rhombohedral SnPbAs₂ in No. 160 was studied in rev-vdW-DF2, where its E_f equals 0.1 eV atom⁻¹.

monoclinic Pd₂Pt₂GeSi₃ in No. 6 was studied in PBEsol, where its E_f equals -0.6 eV atom⁻¹.

rhombohedral strontium aluminum tantalate in No. 148 was studied in SevenNet-l3i5 (machine-learned potential), where its E_f equals -3.1 eV atom⁻¹.

cubic AgAuMg₂ in No. 225 was studied in PET-OMAD-S (machine-learned potential), where its E_f equals -0.4 eV atom⁻¹.

An ultrathin sheet of SnPbSe₂Te was studied in LDA (remark: doubtful: it includes the strain energy of another functional's geometry), where its E_f equals -0.2 eV atom⁻¹.

Within PET-OMAD-S (machine-learned potential), SrMgSi in P4/nmm is found to have an E_f of -0.4 eV atom⁻¹.

BaCaSb4O12 in P-31m was studied in PBE, where its E_f equals -1.6 eV atom⁻¹.

Within MACE-MPA-0 (machine-learned potential), monoclinic Sc₂GaInN₄ in No. 6 is found to have an E_f of -0.9 eV atom⁻¹.

Within PBE, Ga3Ti2AlO9 in P-3m1 is found to have an E_f of -2.0 eV atom⁻¹.

Within PBEsol, rhombohedral VGaGe₂ in No. 160 is found to have an E_f of 0.1 eV atom⁻¹.

Within SCAN, monoclinic MoTaHfSi₆ in No. 3 (remark: doubtful: it includes the strain energy of another functional's geometry) is found to have an E_f of -0.4 eV atom⁻¹.

Ir2Ni6TaSi3 in Pm was studied in LDA (remark: doubtful: it includes the strain energy of another functional's geometry), where its E_f equals -0.5 eV atom⁻¹.